Calculated properties

| Formula | Space group | System | Method | Result | experiment |
|---|---|---|---|---|---|
| In2GaAlSb4 | Pmm2 | - | SevenNet-l3i5 (machine-learned potential) | shear modulus (VRH average) 14.83 GPa; Hill Young's modulus E_H 39.16 GPa | - |
| β-HgS | F-43m | - | GGA-PBE | shear modulus (VRH average) 15.74 GPa; Hill Young's modulus E_H 42.75 GPa; C11 61.23 GPa; C12 44.72 GPa; C44 24.21 GPa; polycrystalline Poisson's ratio ν (Hill average) 0.358 | C11 = 81.3 GPa (cubic), C12 = 62.2 GPa (cubic), C44 = 26.4 GPa (β, 300 K) |
| Pt3NiSi4 | Pm | - | MACE-MPA-0 (machine-learned potential) | shear modulus (VRH average) 71.05 GPa; Hill Young's modulus E_H 188.2 GPa | - |
| Ba2HfZrO6 | P4/mmm | - | r²SCAN | shear modulus (VRH average) 104.8 GPa; Hill Young's modulus E_H 260.1 GPa; C11 329.7 GPa; C12 86.06 GPa; C13 86.04 GPa | - |
| Cd3SSeTe | Cc | - | PET-OMAD-S+D3(BJ) (machine-learned potential) | shear modulus (VRH average) 14.22 GPa; Hill Young's modulus E_H 39.24 GPa; highest Gamma-point phonon wavenumber of the calculated cell 281.1 cm⁻¹; total energy minus that of the Cm configuration in which 71% of pairs are unlike -0.693 meV/atom | - |
| Ga4AlAs5 | R3m | - | PET-MAD-S 1.6 (machine-learned potential) | shear modulus (VRH average) 40.37 GPa; Hill Young's modulus E_H 100.2 GPa; polycrystalline Poisson's ratio ν (Hill average) 0.240; calculated Vickers hardness (empirical relation) 6.096 GPa; longitudinal wave velocity of the polycrystalline aggregate 4.886 km s⁻¹; v_t (polycrystal) 2.856 km s⁻¹ | - |
| B1 neodymium monoselenide | - | - | MACE-MPA-0 (machine-learned potential) | shear modulus (VRH average) 27.01 GPa; Hill Young's modulus E_H 71.58 GPa; C11 171.3 GPa; C12 16.70 GPa; C44 10.88 GPa; polycrystalline Poisson's ratio ν (Hill average) 0.325 | - |
| RuCoNi2Si8 | Cm | - | PET-OMat-S (machine-learned potential) | shear modulus (VRH average) 41.29 GPa; Hill Young's modulus E_H 113.9 GPa | - |
| AgWO3 | Pm-3m | - | PET-MAD-S 1.6 (machine-learned potential) | shear modulus (VRH average) 87.63 GPa; Hill Young's modulus E_H 234.7 GPa; C11 465.0 GPa; C12 132.6 GPa; C44 55.39 GPa; polycrystalline Poisson's ratio ν (Hill average) 0.339 | - |
| LiAlSn2O6 | R3 | - | MACE-MPA-0 (machine-learned potential) | shear modulus (VRH average) 75.80 GPa; Hill Young's modulus E_H 193.2 GPa; C11 265.0 GPa; C12 104.0 GPa; C13 75.25 GPa; C33 249.7 GPa | - |
| SiGe | R3 | - | Tersoff (force field) | shear modulus (VRH average) 56.29 GPa; Hill Young's modulus E_H 138.7 GPa; C11 165.9 GPa; C12 52.83 GPa; C13 40.36 GPa; C33 178.4 GPa | - |
| NbFeBi | F-43m | on the lattice of NbFeSb | BLYP | shear modulus (VRH average) 57.15 GPa; Hill Young's modulus E_H 154.3 GPa; C11 302.2 GPa; C12 106.8 GPa; C44 39.29 GPa | - |